Computed values

When ScRh3 on GaP(001) is calculated with r²SCAN, the interfacial energy is -0.61 J m⁻².
When c-BN(001) contacted by Au$_{3}$Zn is calculated with r²SCAN, the interfacial energy is 4.52 J m⁻².
When ZnO(000$\bar{1}$) contacted by ZrGa$_{2}$ is calculated with r²SCAN, the interfacial energy is -2.06 J m⁻².
When Zr5Si3 on Si(001), with segregated S is calculated with r²SCAN, the interfacial energy is 0.57 J m⁻².
We ran r²SCAN on PdBi2 on Ge(111) and found that its interfacial energy is 0.52 J m⁻².
We ran r²SCAN on HfZn2 on Si(111) and found that its interfacial energy is 0.50 J m⁻².
We ran r²SCAN on AlN(0001) contacted by OsB$_{2}$ and found that its interfacial energy is 2.04 J m⁻².
When β-Ga$_{2}$O$_{3}$($\bar{2}$01) contacted by LaSe is calculated with r²SCAN, the interfacial energy is -2.53 J m⁻².
When TaV2 on Si(001) is calculated with r²SCAN, the interfacial energy is 0.33 J m⁻².
When Hf5Si3 on Si(001), with segregated Mg is calculated with r²SCAN, the interfacial energy is 0.85 J m⁻².
When AlN(000$\bar{1}$) contacted by PdCu is calculated with r²SCAN, the interfacial energy is 2.36 J m⁻².
When ZnO(10$\bar{1}$0) contacted by NbPd$_{3}$ is calculated with r²SCAN, the interfacial energy is 0.81 J m⁻².
We ran r²SCAN on Si(100) contacted by Ca$_{3}$Au and found that its interfacial energy is -0.39 J m⁻².
We ran r²SCAN on Ru2Si on CdZnTe2(001) and found that its interfacial energy is 1.40 J m⁻².
When SiGe(100) contacted by NbRh is calculated with r²SCAN, the interfacial energy is 0.02 J m⁻².
We ran r²SCAN on InP(110) contacted by La and found that its interfacial energy is -3.66 J m⁻².
When Hf2Ga3 on In2AsP(110) is calculated with r²SCAN, the interfacial energy is 0.76 J m⁻².
We ran r²SCAN on 3C-SiC(110) contacted by YRh and found that its interfacial energy is 1.77 J m⁻².
We ran r²SCAN on Pd3Sn on In2AsP(001) and found that its interfacial energy is 0.40 J m⁻².
We ran r²SCAN on Ge(110) contacted by YIn$_{3}$ and found that its interfacial energy is 0.41 J m⁻².
When c-BN(110) contacted by Ti$_{2}$Pd is calculated with r²SCAN, the interfacial energy is 2.40 J m⁻².
When GaP(100) contacted by Ti$_{3}$Ir is calculated with r²SCAN, the interfacial energy is 0.00 J m⁻².
We ran r²SCAN on ZnO(0001) contacted by ReSi and found that its interfacial energy is 1.11 J m⁻².
We ran r²SCAN on N-terminated diamond(111) contacted by ScNi$_{2}$Ga and found that its interfacial energy is 4.08 J m⁻².
We ran r²SCAN on RuAl on Ge(001) and found that its interfacial energy is 0.97 J m⁻².
When Si(100) contacted by Hf$_{3}$Si$_{2}$, with Bi segregated at the interface is calculated with r²SCAN, the interfacial energy is 1.34 J m⁻².
When NbB on GaN(10-10) is calculated with r²SCAN, the interfacial energy is 1.93 J m⁻².
When AlGaN$_{2}$(000$\bar{1}$) contacted by ZrOs is calculated with r²SCAN, the interfacial energy is 1.34 J m⁻².
When HfN on CdTe(001) is calculated with r²SCAN, the interfacial energy is 0.94 J m⁻².
We ran r²SCAN on Ge(110) contacted by ScPd$_{3}$ and found that its interfacial energy is 0.24 J m⁻².
When Si(100) contacted by Ni$_{2}$Si, with Ti segregated at the interface is calculated with r²SCAN, the interfacial energy is 0.75 J m⁻².
We ran r²SCAN on Si(111) contacted by NiSi, with Er segregated at the interface and found that its interfacial energy is 0.64 J m⁻².